{"formula": "CsSnSe3", "sg": "P-1, #2", "xc": "DFT (PBEsol)", "volume per atom [Å^3/atom]": 34.8}
{"formula": "InAlPSb", "sg": "P3m1, #156", "case": "neutral Sb_P defect, supercell size: 36 atoms", "xc": "DFT (PBEsol)", "density of states N(E) averaged over approximately EF ± 0.4 eV [states/eV per atom]": 0.122}
{"formula": "chalcopyrite AgGaSe2", "sg": "I-42d", "case": "Cd substituting for Ag, 1 in 8", "xc": "r2SCAN+rVV10", "substitution energy E_sub [eV]": 0.34}
{"formula": "Nb5S2", "sg": "I4/mmm, #139", "case": "(110) facet, slab thickness = 9.5 Å", "xc": "SCAN+rVV10", "remark": "doubtful: it includes the strain energy of another functional's geometry", "surface energy σ [J/m2]": 1.76}
{"formula": "3R-LiTiS2", "sg": "R-3m, #166", "case": "Br_S defect, 5.56% Br substitution", "xc": "DFT (r2SCAN)", "lattice parameter a [Å]": 3.480, "cell parameter along the c axis [Å]": 18.47, "average distance from the dopant site to its 6 nearest neighbors [Å]": 2.757, "lattice volume change on a per-atom basis [%]": 1.345}
{"formula": "ScBi2S4Br", "sg": "C2/m, #12", "case": "neutral S_Bi defect, relative to the pure elements, supercell of 48 atoms", "xc": "DFT (r2SCAN)", "formation energy E_f [eV]": 3.01}
{"formula": "RhPdGa", "sg": "I4mm", "xc": "DFT (LDA)", "density of states N(E) averaged over approximately EF ± 0.4 eV [states/eV per atom]": 0.693}
{"formula": "Ga5AlN5As", "sg": "P3, #143", "case": "In_Ga defect (site 3 of 3), 6.67% In substitution", "xc": "TASK", "onset energy of strong light absorption (abs. coeff. 10/μm) [eV]": 4.052, "reflectance (589 nm) [%]": 18.06, "refractive index n (λ = 589 nm)": 2.478, "589 nm extinction coefficient": 0.000, "refractive index n (λ = 193 nm)": 2.657, "193 nm extinction coefficient": 1.233}
{"formula": "Sc3Zn7Ga2", "sg": "C2/m, #12", "case": "(100) facet, slab thickness = 12.7 Å", "xc": "hybrid DFT (HSE06)", "density of states N(E) averaged over approximately EF ± 0.2 eV [states/eV per atom]": 0.476}
{"formula": "ZnP2", "sg": "Pna21, #33", "case": "(100) facet, slab thickness = 13.8 Å", "xc": "HISS", "CBM depth below vacuum [eV]": 3.16}
{"formula": "Ca2MgIn6", "sg": "P-3m1, #164", "case": "(10-10) facet, slab thickness = 11.1 Å", "xc": "DFT (r2SCAN)", "WF [eV]": 3.53}
{"formula": "Re2SSe3", "sg": "P-1, #2", "xc": "HSE06+D3(BJ)", "computed maximum gap around the Fermi energy [eV]": 1.623, "computed energy of the lowest unoccupied state relative to the highest occupied state [eV]": 1.623}
{"formula": "Sr4HfO6", "sg": "R-3c", "case": "neutral Hf vacancy, 44-atom cell", "xc": "hybrid DFT (HSE06)", "computed maximum gap around the Fermi energy [eV]": 3.718, "computed energy of the lowest unoccupied state relative to the highest occupied state [eV]": 0.463, "total magnetization of the cell [Bohr magnetons]": 4, "largest local magnetic moment (spin contribution) [Bohr magnetons]": 0.615}
{"formula": "HNiOCl", "sg": "R3m, #160", "case": "(010) facet, slab thickness = 8.1 Å", "xc": "PBEsol+DMFT", "largest persistent d-electron local moment in the paramagnet [Bohr magnetons]": 1.878, "maximum equal-time d-shell moment [Bohr magnetons]": 1.911}
{"formula": "VHf2TaC4", "sg": "R-3m", "case": "(11-20) surface, 6.3 Å film", "xc": "DFT (PBEsol)", "computed bandgap energy [eV]": 0.00}
{"formula": "Hf4SiP", "sg": "P4/mcc, #124", "xc": "r2SCAN+D3(BJ)-ATM+SOC", "density of states N(E) averaged over approximately EF ± 0.4 eV [states/eV per atom]": 0.363}
{"formula": "VTaO4", "sg": "P2/c", "xc": "r2SCAN+D3(BJ)-ATM", "largest local magnetic moment (spin contribution) [Bohr magnetons]": 1.635}
{"formula": "Pt2Ag3", "sg": "I4/mmm, #139", "case": "(001) facet, slab thickness = 10.3 Å", "xc": "HISS", "WF [eV]": 4.26}
{"formula": "ilmenite-type LiNbO3", "case": "Ba_Nb defect, substitution level 1/8", "xc": "hybrid DFT (HSE06)", "remark": "doubtful", "computed maximum gap around the Fermi energy [eV]": 2.693, "measured": "undoped LiNbO3 (R3c): band gap = 4.0 eV (approximate)"}
{"formula": "SnGe8C", "sg": "R3m, #160", "xc": "r2SCAN+rVV10", "remark": "doubtful: it includes the strain energy of another functional's geometry", "ΔEf [eV atom⁻¹]": 0.33}
{"formula": "In2Ga5As6Sb", "sg": "Imm2, #44", "case": "neutral V_As defect (site 2 of 6), supercell size: 28 atoms", "xc": "DFT (PBEsol)", "remark": "doubtful", "total magnetization of the cell [Bohr magnetons]": 0.129, "largest local magnetic moment (spin contribution) [Bohr magnetons]": 0.022}
{"formula": "InCu5Ga2", "sg": "I4/mmm, #139", "xc": "DFT (r2SCAN)", "ρ_calc [g/cm³]": 8.763, "avg. NN distance rNN [Å]": 2.602, "lattice parameter a [Å]": 6.099, "cell parameter along the c axis [Å]": 5.828, "mean separation ⟨d⟩ between indium and its 12 closest neighbors [Å]": 2.729, "mean separation ⟨d⟩ between copper and its 12 closest neighbors [Å]": 2.729}
{"formula": "černýite (Cu2CdSnS4)", "case": "Mo_Sn defect, substitution level 1/5", "xc": "DFT (r2SCAN)", "total magnetization of the cell [Bohr magnetons]": 2.003, "largest local magnetic moment (spin contribution) [Bohr magnetons]": 1.515}
{"formula": "Cd6S5Se", "sg": "P-4m2, #115", "case": "In_Cd defect (site 1 of 3), substitution level 1/12", "xc": "hybrid DFT (HSE06)", "computed maximum gap around the Fermi energy [eV]": 1.420, "computed energy of the lowest unoccupied state relative to the highest occupied state [eV]": 0.000}